First-principles data

Task: estimate the MACE-MPA-0 (machine-learned potential) result for Fe$_{2}$PtNi$_{2}$ intermetallic (space group Cm, monoclinic) ((001) in-plane biaxial strain of +3%).
Answer: volume 13 Å³/atom

Task: estimate the rev-vdW-DF2 result for Sc$_{2}$Ge$_{3}$Te$_{6}$ (space group R3m, rhombohedral).
Answer: volume 28 Å³/atom

Task: estimate the PBEsol result for GaAlSe$_{3}$ (gallium aluminum selenide) (space group Cm, monoclinic).
Answer: volume 22 Å³/atom

Task: estimate the PBE+D3(BJ) result for ordered MoSe$_{0.75}$Te$_{1.25}$ (space group Pm, monoclinic) ((001) in-plane biaxial strain of -1%).
Answer: volume 23 Å³/atom

Task: estimate the PBE+U result for AgCr11O17 (space group R3m).
Answer: volume 13 Å³/atom

Task: estimate the PBEsol result for NbTiRu$_{2}$O$_{8}$ (niobium titanium ruthenium oxide) (space group P2/m, monoclinic).
Answer: volume 11 Å³/atom

Task: estimate the r²SCAN result for ordered Hf$_{0.5}$Zr$_{0.5}$O$_{2}$ (space group Pc, monoclinic) ((001) in-plane biaxial strain of -1%).
Answer: volume 11 Å³/atom

Task: estimate the r2SCAN+D3(BJ) result for ordered GeS$_{0.25}$Se$_{1.75}$ (space group Pm, monoclinic).
Answer: volume 22 Å³/atom